Compound & Space group & Case & Functional & Remark & Result \\
\hline
the gas-phase dissociative electron attachment e⁻ + GaMe2(dmae) → GaMe2 + dmae⁻ & - & dmae: 2-dimethylaminoethoxo & ωB97M-V//ωB97X-D3(BJ) & not checked against measurements & thermochemical threshold at 0 K 2.98 eV \\
GaN (gallium(III) nitride) & - & Ru interstitial & r2SCAN with HSE06 band edges & a lower state may be missing; less sure for a partly filled d or f shell; a charge may not be stable; the host's gap may be too narrow & E(0/1−) - E$_{VBM}$ 3.21 eV; E$_{CBM}$ - E(0/1−) 0.01 eV \\
wurtzite CoO(0001) with 5.7 bridging OH per nm² (a model of cobalt's native oxide) & - & MoCl5 adsorbed, 1.40 nm² cell & optB88-vdW//r2SCAN+rVV10 & not checked against measurements; includes a rearrangement of the surface; this method nearly closes the oxide's gap & energy of molecular adsorption, with negative values meaning bound -4.30 eV \\
diamond cubic Si & Fd-3m & interstitial C next to interstitial O, charge +1, spin 1/2, about Cs symmetry, nucleus: Si with 4 Si at 2.33 to 2.36 Å, 3.16 Å from the atom with the most spin, mean of 2 alike & r2SCAN on HSE06 geometries & sensitive to the k-mesh; the isotropic part lacks core polarization & A$_{iso}$(²⁹Si) -33.0 MHz; anisotropic part b of the silicon-29 hyperfine interaction (where A∥ = a + 2b) -5.21 MHz \\
hydrogen interstitial (H_i) in amorphous In-Zn oxide with In:Zn = 5:1 & - & Δμ = 0 relative to ½H$_2$, E$_F$ = CBM, sample 5 with 174 atoms & hybrid DFT (HSE06) & a learned potential made the glass; not checked against measurements; includes a lasting rearrangement of the glass & lowest formation energy over all sites for a hydroxyl next to two trapped electrons at charge -1 -0.13 eV \\
single gas-phase pair of neutral Te and Au atoms & - & lowest electronic state found, relative to the separated-atom limit & scalar-relativistic Hartree-Fock & not checked against measurements & interatomic potential energy U(r) at r = 0.9 Å 543.1 eV; interatomic potential energy U(r) at r = 1 Å 347.4 eV; interatomic potential energy U(r) at r = 1.1 Å 223.0 eV; interatomic potential energy U(r) at r = 1.2 Å 143.9 eV; interatomic potential energy U(r) at r = 1.3 Å 93.09 eV; interatomic potential energy U(r) at r = 1.4 Å 59.89 eV \\
h-BN-like bulk Al$_{0.75}$Sc$_{0.25}$N (layers kept flat) with 12.5% of the cations replaced by Mg and 4.17% of the N atoms removed for charge compensation & - & σ = 0, single SQS configuration, Al$_{30}$Sc$_{12}$Mg$_6$N$_{46}$ & DFT (LDA) & not checked against measurements & unit-cell parameter a 3.412 Å; c-axis lattice constant 4.225 Å \\
Mo(PhEt)2 adsorbed on Mo(110) precovered with 4.6 NH per nm² & - & 1.75 nm² cell, PhEt: ethylbenzene & rev-vdW-DF2 & this method missed its lab check on clean surfaces & E$_{ads}$ (negative if bound) -1.17 eV; change in adsorbate binding energy from the clean surface (positive = weakened, negative = strengthened) 1.03 eV \\
the reaction Al(CH3CH(CH2)CH3)3* → Al(CH3CH(CH2)CH3)2* + CH3CH(CH2)CH3* on Al/Ni-terminated NiAl(110) precovered with 21.9 Ni per nm² & - & 1.64 nm² cell & optB88-vdW//rev-vdW-DF2 & the same calculation in rev-vdW-DF2 missed its lab check on clean surfaces' barriers; the program warned about an electronic state; no saddle, as the path falls straight to the products; a reactant or product has no intact minimum & apparent barrier along the proposed path, referenced to the gas-phase reactant -2.89 eV \\
amorphous In-Ga-Zn oxide (In:Ga:Zn = 2:1:1) & - & Ga atom (bonded to 4 O; 3.90 Å from the defect) at an O vacancy holding one H (charge -1; as H on metal; the missing O was bonded to 1 In, 1 Ga and 1 Zn; nearest metals Zn at 1.9 Å, In at 2.2 Å, Ga at 2.4 Å, Ga at 3.0 Å and Ga at 3.4 Å) & DFT (r2SCAN) & not checked against measurements; a learned potential made the glass; metals trap two of the electrons, and in HSE06 such forms are almost never as stable as charge +1; includes a lasting rearrangement of the glass; without the cell's charged background, about 0.2 eV higher per unit of positive charge; with the core hole its sign may differ & initial-state Ga 1s core-level shift (CLS) from the mean Ga binding energy in the defect-free film 0.05 eV; change in the atom's initial-state Ga 1s binding energy on introducing the defect -0.17 eV \\
amorphous In-Ga oxide (In:Ga = 1:1) & - & In atom (bonded to 5 O; 3.83 Å from the defect) at interstitial H (charge -1; as a hydroxyl; nearest metals Ga at 2.4 Å, In at 2.6 Å, Ga at 2.9 Å, Ga at 3.0 Å and Ga at 3.1 Å) & HSE06 on r2SCAN geometries & such values missed their lab check, which had only other elements; a learned potential made the glass; metals trap two of the electrons, and in HSE06 such forms are almost never as stable as charge +1; includes a lasting rearrangement of the glass & ¹¹⁵In nuclear quadrupole coupling constant (C_Q) -164 MHz \\
CoAl (cobalt aluminide) & No. 221 & freestanding [111]-oriented nanowire, 0.64 nm in diameter,, 14 atoms per unit cell, composition Al$_7$Co$_7$ & r2SCAN on rescaled PBEsol geometries & this method missed its lab check on elements' work functions & workfunction ϕ 4.35 eV \\
H$_2$O adsorbed on bare C(100)-(2×1), symmetric-dimer reconstruction & - & coverage 0.99 per nm², reacted: split into OH (on C) and H (on C), 1 O-H bond opened & HSE06-D3//r2SCAN+rVV10 & the same calculation in r2SCAN+rVV10 missed its lab check; other products may be lower & reactive adsorption energy from the gas (negative if exothermic) -3.33 eV \\
amorphous InGaO_x (In/Ga = 3/1) & - & O atom (of a hydroxyl; neighbours In at 2.22 Å (which has 6 O), In at 2.26 Å (6 O), In at 2.60 Å (7 O); H at 0.975 Å; 0.97 Å from the defect) at interstitial H (charge +1; as a hydroxyl; nearest metals In at 2.6 Å, In at 2.7 Å, In at 2.8 Å, Ga at 2.9 Å and In at 3.5 Å) & HSE06 on r2SCAN geometries & such values missed their lab check; a learned potential made the glass & C_Q(¹⁷O) -5.65 MHz; asymmetry parameter η of the electric field gradient tensor 0.05 \\
sinoite (disilicon dinitride oxide) & - & Ta interstitial, Δμ$_i$ = 0 for all elements, relative to the elemental phases & rev-vdW-DF2 with HSE06 band edges & a lower state may be missing; not checked against measurements & ΔH$_f$ (E$_F$ = E$_{VBM}$ + E$_g$/2) 6.20 eV; defect charge state q (E$_F$ at midgap) 0.00 e \\
α-cristobalite SiO$_2$(101) with single silanols (one OH per surface Si) at 4.9 per nm² & - & reaction O-SiH(NMe2)2* + H2O2 → O-Si(NMe2)2(OH)* + H2O (oxidant's insertion; following O-H* + SiH(NMe2)3 → O-SiH(NMe2)2* + HNMe2; the grafted Si is bonded to one O of the surface), surface cell area 1.63 nm² & transition-state theory on r2SCAN+rVV10 & not checked against measurements & log rate (base 10, s⁻¹ per free site) with the gas at 1 Torr as the initial state, at 100 °C 0.1; log rate (base 10, s⁻¹ per free site) with the gas at 1 Torr as the initial state, at 200 °C 0.4; log rate (base 10, s⁻¹ per free site) with the gas at 1 Torr as the initial state, at 300 °C 0.7; log rate (base 10, s⁻¹ per free site) with the gas at 1 Torr as the initial state, at 400 °C 0.9; log10 k (s⁻¹) for barrier crossing from the adsorbed state, 100 °C 2.1; log10 k (s⁻¹) for barrier crossing from the adsorbed state, 200 °C 4.5 \\
single gas-phase pair of neutral Mg and Rh atoms & - & lowest state found, impact parameter b = 0, vs. E$_{cm}$ & scalar-relativistic ωB97M-V & not checked against measurements & minimum internuclear distance at a collision energy of 1 eV 1.809 Å; minimum internuclear distance at a collision energy of 3 eV 1.691 Å; minimum internuclear distance at a collision energy of 10 eV 1.481 Å; minimum internuclear distance at a collision energy of 30 eV 1.240 Å; minimum internuclear distance at a collision energy of 100 eV 0.977 Å; minimum internuclear distance at a collision energy of 300 eV 0.735 Å \\
amorphous SiO$_2$ with one OH group per six Si atoms (Si$_{36}$O$_{75}$H$_6$ model) & - & reaction Si-OH + NH3 → Si-NH2 + H2O of one molecule with one Si-OH bond, one site selected for low TS energy, d(Si–O) = 1.61 Å, ∠Si–O–H = 131°, attacked Si with 4 O neighbors, leaving O with 1 H and 1 Si & transition-state theory on r2SCAN+rVV10 & not checked against measurements; the glass is a bond-switching model; other bonds change too; the highest of 2 saddles; no tunnelling or back reaction & log₁₀ A (pre-exponential factor A in s⁻¹, with zero-point correction, 25 °C) 12.0; log10 of the first-order rate constant in s⁻¹ at 400 °C for a molecule adjacent to the bond 2.5; log10(r/s⁻¹) for the per-bond rate r at 400 °C and an equilibrium gas pressure of 1 bar -2.0; log₁₀ A (pre-exponential factor A in s⁻¹, with zero-point correction, 400 °C) 11.3; log10 of the first-order rate constant in s⁻¹ at 900 °C for a molecule adjacent to the bond 6.0; log10(r/s⁻¹) for the per-bond rate r at 900 °C and an equilibrium gas pressure of 1 bar 0.8 \\
polar orthorhombic (Pca21) ZrO2 with Lu on 6.25% of the cation sites and Nb on 6.25% of the cation sites & - & stress-free, one quasi-random Zr28Lu2Nb2O64 cell, single domain, axis 1 the long one and 3 along the polarization as counted from fluorite & hybrid DFT (HSE06) & not checked against measurements & stiffness tensor element c$_{44}$ 87 GPa; stiffness tensor element c$_{55}$ 79 GPa; stiffness tensor element c$_{66}$ 117 GPa \\
monoclinic polymorph of Hf$_{0.5}$Zr$_{0.5}$O$_2$ (space group P21/c) & - & ε$_{xx}$ = ε$_{yy}$ = 0% referred to the polar phase's (111) plane, this phase's own lowest-energy orientation, one SQS realization, Hf$_{16}$Zr$_{16}$O$_{64}$ & r2SCAN+rVV10 & the monoclinic phase is strongly distorted & effective coordination number around Hf 6.3; mean bond length around Hf 2.118 Å; effective coordination number around Zr 6.2; mean bond length around Zr 2.129 Å; effective coordination number around O 3.2; mean bond length around O 2.127 Å \\
an interstitial O2 molecule in amorphous Ga-Zn oxide (Ga:Zn = 1:2) & - & at a site beside a void where it rests at charge 0 as a triplet O2 molecule, with O bonded to no metal, and O bonded to no metal & DFT (r2SCAN) & a learned potential made the glass; not checked against measurements, and a related check on crystals missed; one site in one model; includes a lasting rearrangement of the glass & E$_{CBM}$ - E(0/2−) 0.42 eV; E$_{CBM}$ - E(1−/2−) 0.50 eV \\
Ir(CH2CHCH2)(CH2CHCH) adsorbed on Ir(111) & - & - & rev-vdW-DF2 & this method missed its lab check & ΔE$_f$ (vs. Ir(s), CH$_4$(g), H$_2$(g)) 4.80 eV \\
4-layer MoS$_2$ with AbA BcB CbC AcA stacking & - & sites labeled bottom to top, uppercase for anions and lowercase for cations & r2SCAN+rVV10 & not checked against measurements & energy of the valence band top at the Gamma point measured from the vacuum level above -5.502 eV; layer 1 character of the valence-band maximum (bottom layer = 1) 9 %; layer 2 character of the valence-band maximum (bottom layer = 1) 41 %; layer 3 character of the valence-band maximum (bottom layer = 1) 41 %; layer 4 character of the valence-band maximum (bottom layer = 1) 9 %; conduction band minimum at K relative to the top vacuum level -4.383 eV \\
gaseous tris(methylcyclopentadienyl)yttrium (Y(MeCp)3) & - & Y atom (bonded to 15 C), in the isolated-molecule limit & r2SCAN on r2SCAN+rVV10 geometries & - & initial-state Bader charge of Y (no core hole) 1.93 e; QTAIM charge of Y in the presence of the core hole, including the hole's charge 1.97 e \\